Computed values

unsupported monoclinic θ-Al2O3(010) film (C2/m, 10 cation layers), Miller indices referred to a 11.8 × 2.9 × 5.6 Å cell, clean surface | r²SCAN+rVV10 (remark: not checked against measurements; the k-mesh can miss a band edge) | electron affinity (mean of both faces) 3.57 eV
amorphous oxide of Ga and Zn in the atomic ratio 1:5, O atom (bonded to 1 Ga and 2 Zn; 2.73 Å from the defect) at interstitial H (charge +1; as a hydroxyl; nearest metals Zn at 2.5 Å, Ga at 2.5 Å, Zn at 2.5 Å, Zn at 2.6 Å and Zn at 2.7 Å) | LAK on r²SCAN geometries (remark: such values missed their lab check; a learned potential made the glass) | quadrupole coupling C_Q of ¹⁷O 4.78 MHz
F on As's site in free-standing monolayer arsenene (buckled honeycomb) | rev-vdW-DF2 (remark: depends on the cell's size; the same atoms are lower as another defect; not checked against measurements) | formation energy when neutral (from F2 gas and solid As) -1.37 eV | formation energy when neutral (with As from the monolayer itself and the rest from the elements) -1.25 eV
gaseous InI, name: indium monoiodide | binary-encounter-Bethe (BEB) theory on G0W0 levels//ωB97X-D3(BJ) (remark: not checked against measurements) | electron-impact ionization rate coefficient (Maxwellian electrons, kT = 2 eV) 9.1e-16 m³/s | electron-impact ionization rate coefficient (Maxwellian electrons, kT = 3 eV) 5.6e-15 m³/s | electron-impact ionization rate coefficient (Maxwellian electrons, kT = 5 eV) 2.7e-14 m³/s | electron-impact ionization rate coefficient (Maxwellian electrons, kT = 10 eV) 1e-13 m³/s
gaseous Rh(O2CH)2, name: bis(formato)rhodium | binary-encounter-Bethe (BEB) theory on G0W0 levels//ωB97X-D3(BJ) (remark: not checked against measurements) | total electron-impact ionization cross section at 70 eV 15.7 Å² | total electron-impact ionization cross section at 100 eV 16.0 Å² | total electron-impact ionization cross section at 200 eV 13.7 Å² | total electron-impact ionization cross section at 500 eV 8.56 Å² | total electron-impact ionization cross section at 1000 eV 5.32 Å²
one adsorbed antimony atom at a step with a triangular microfacet (B type) on the (111) surface of silver | GGA-PBEsol (remark: the same calculation in r2SCAN+rVV10 missed its lab check on barriers) | hopping barrier on the upper terrace 0.050 eV | hopping barrier along the step's foot 0.427 eV | barrier for descending the step by a hop, from its upper edge 0.681 eV | Ehrlich-Schwoebel barrier by a hop (descent saddle less terrace saddle) 0.632 eV | barrier for descending the step by exchange, from its upper edge 0.069 eV | Ehrlich-Schwoebel barrier by exchange (descent saddle less terrace saddle) 0.020 eV
bixbyite diindium trioxide (space group Ia-3, no. 206), Mg–Mo complex (MgIn–MoIn), charge +1, spin 1/2, on the In site with 6 O at a mean 2.18 Å and the In site with 6 O at a mean 2.19 Å, about C1 symmetry, nucleus: Mg with 5 O at 2.04 to 2.18 Å, part of the defect, 3.45 Å from the atom with the most spin | PBEsol on HSE06 geometries | quadrupole coupling eQVzz/h of ²⁵Mg 7.71 MHz | net spin on the atom (in its Voronoi cell) 0.001 electrons
aluminium nitride, Hf–vacancy complex (HfAl–VAl), charge -1, spin 1/2, about C1 symmetry, nucleus: N with 4 Al at 1.88 to 1.90 Å, 2.89 Å from the atom with the most spin | r²SCAN on HSE06 geometries | quadrupole coupling eQVzz/h of ¹⁴N -0.05 MHz | net spin on the atom (in its Voronoi cell) 0.035 electrons
reaction HfCpCl3(g) → 1/4 HfC(s) + 7/2 C(s) + 3/4 HfCl4(g) + 5/4 CH4(g) | rev-vdW-DF2 (remark: this method missed its lab check, putting depositions too far uphill) | electronic reaction energy -1.41 eV | reaction free energy with each gas at 1 bar (200 °C) -1.97 eV | reaction free energy with each gas at 1 bar (300 °C) -2.07 eV | reaction free energy with each gas at 1 bar (400 °C) -2.16 eV
fluorinated monoclinic HfO2(-111), with 18.3 F per nm², reaction Hf(THF)2* + 4 F* → Hf vacancy + HfF4(THF)2(g) at a top Hf atom (originally bonded to 6 F; already out on the surface, 6.3 Å from its lattice site), in a rebuilt form of the surface, 1.31 nm² cell | rev-vdW-DF2//r²SCAN+rVV10 (remark: not checked against measurements; the surface has many rebuilt forms, and lower ones may exist; the surface is metastable, as it has a lower form) | desorption energy of the etch product 3.15 eV
half-monolayer (2×1) phase of O in triply coordinated sites on Mo(110), surface Mo atom (bonded to O and 10 Mo, and to C of the adsorbate; 1.1 Å below the adsorbate-free surface's top heavy atom) beside reacted Hf(MeCp)2Me(OMe) (split into C13H17HfO (on Mo and O) and CH3 (on Mo)), adsorbate coverage of 0.55 per nm² | PBEsol ΔSCF on r²SCAN+rVV10 geometries (remark: its lab check passed, but had no case like this; other products may be lower) | core-level Mo 3d5/2 binding energy (from the Fermi level, calibrated to one measured line) 228.08 eV | core-level Mo 3d5/2 binding-energy shift (relative to the substrate's own line) 0.18 eV
gas-phase dissociation As(NEt2)2(OH) → As(NEt2)(OH) + NEt2 | r²SCAN-D4//ωB97X-D3(BJ) (remark: not checked against measurements) | bond dissociation energy at 0 K 2.23 eV
decomposition of surface-bound CH3CH2OH to surface-bound CH3CHOH and H on Rh(111) with 3.0 coadsorbed CH2CHCH2 per nm², slab cell with a surface area of 1.01 nm² | r²SCAN+rVV10//rev-vdW-DF2 (remark: the same calculation in rev-vdW-DF2 missed its lab check on clean surfaces' barriers; the slab's lower magnetic state isn't used) | activation barrier from the adsorbed reactant 0.67 eV | reverse activation barrier from the separately adsorbed products 0.61 eV
indium monoantimonide, Pd in an interstitial position (Pd_i), under the most favourable growth conditions for the dopant, Δμ_Pd = -0.9 eV relative to the elemental phase | r²SCAN+rVV10 with HSE06 band edges (remark: an unsure finite-size correction; a lower state may be missing; the defect may not keep this charge in a larger cell; not checked against measurements) | formation energy with Fermi level at valence band top (charge +3) 2.24 eV | formation energy with Fermi level at valence band top (charge +2) 1.55 eV | formation energy with Fermi level at valence band top (charge +1) 1.41 eV
a-SiO2 (4.1 OH/nm²), reaction O-H* + SiMe2Cl2 → O-SiMe2Cl* + HCl (first ligand exchange), A_cell = 1.45 nm² | RPBE//r²SCAN+rVV10 (remark: r2SCAN+rVV10 missed its lab check on barriers; one patch of a glass that a learned potential made) | activation barrier (from the adsorbed state) 1.27 eV | transition-state energy (relative to the separated reactants) 1.38 eV | reverse barrier (from the adsorbed products) 1.29 eV | overall barrier (largest rise from any state to a later one, desorption included) 1.38 eV
Si at the [001] Σ13 (510) symmetric tilt grain boundary in bcc W, solute on the W site 1.3 Å away from the interface plane, boundary area of 0.77 nm² per solute atom | r²SCAN (remark: this method missed its lab check) | segregation energy from a substitutional site in bulk W (negative if bound) -1.52 eV